First-principles data

Crystal	Symmetry	Case	Functional	Remark	γ_surf [J m⁻²]	observed
LiMg2Sn	Cm	(010) surface, 6.7 Å film	DFT (LDA)	-	0.57	-
(100) MoGeSi surface	I4mm, #107	8.2 Å thick film	PET-OMat-S (machine-learned potential)	-	2.09	-
(100) FeCeSi surface	P4/nmm, #129	6.0 Å thick film	CHGNet 0.3.0 (machine-learned potential)	-	0.92	-
(11-20) In2AsSb surface	P3m1, #156	6.8 Å thick film	DFT-PBE	-	0.35	-
(110) half-Heusler SnCuMg surface	-	6.5 Å thick film	DFT-PBEsol	-	1.02	-
(11-20) MoSiC2 surface	P63mc, #186	4.7 Å thick film	MACE-MPA-0 (machine-learned potential)	-	2.12	-
(110) zinc-blende GaSb surface	-	11.0 Å thick film	PW91	doubtful: it includes the strain energy of another functional's geometry	0.49	-
(0001) Pb2Mo surface	P6222, #180	5.0 Å thick film	DFT (LDA)	doubtful: it includes the strain energy of another functional's geometry	0.35	-
AlBN2	Cm	(010) surface, 4.0 Å film	DFT-PBE	doubtful: it includes the strain energy of another functional's geometry	2.55	-
(10-10) GeTe surface	P63/mmc, #194	18.4 Å thick film	DFT-r2SCAN	doubtful: it includes the strain energy of another functional's geometry	0.26	-
(10-10) Ca2SrF6 surface	P-3m1, #164	6.8 Å thick film	DFT-PBEsol	-	0.69	-
(100) WTa3N4 surface	Imm2, #44	7.3 Å thick film	DFT-PBEsol	-	3.03	-
(100) NbTa2Ti3C6 surface	C2/m, #12	9.3 Å thick film	DFT-r2SCAN	doubtful: it includes the strain energy of another functional's geometry	3.76	-
(11-20) Cd2SSe surface	P3m1, #156	8.6 Å thick film	revTPSS	doubtful: it includes the strain energy of another functional's geometry	0.26	-
(001) orthorhombic BaCl2 surface	Pnma, #62	14.0 Å thick film	PET-OMat-S (machine-learned potential)	-	0.21	-
(110) rutile SnO2 surface	-	10.1 Å thick film	DFT-r2SCAN	-	1.40	-
(11-20) hexagonal MgB2 surface	-	7.7 Å thick film	DFT-PBEsol	doubtful: it includes the strain energy of another functional's geometry	2.64	-
(110) CuNiCo surface	Imm2, #44	10.1 Å thick film	DFT-r2SCAN	doubtful: it includes the strain energy of another functional's geometry	1.84	-
nantokite (CuCl)	-	(110) surface plane, 9.6 Å thick film	optB86b-vdW	doubtful: it includes the strain energy of another functional's geometry	0.18	-
(11-20) CdSe surface	P63/mmc, #194	6.1 Å thick film	PET-OMat-S (machine-learned potential)	-	0.22	-
(111) face-centered cubic Pt surface	-	9.2 Å thick film	EAM (force field)	-	1.44	Pt (Fm-3m): mean surface energy 2.28 J/m² (at the melting point)
(11-20) FeLiRb2F6 surface	P-3m1, #164	9.1 Å thick film	DFT-PBEsol	doubtful: it includes the strain energy of another functional's geometry	0.31	-
(100) NiLiO2 surface	C2/m, #12	4.8 Å thick film	PET-OMat-S (machine-learned potential)	-	1.12	-
TiCoCuAl	P4mm	(110) surface, 6.0 Å film	DFT-PBE	doubtful: it includes the strain energy of another functional's geometry	1.59	-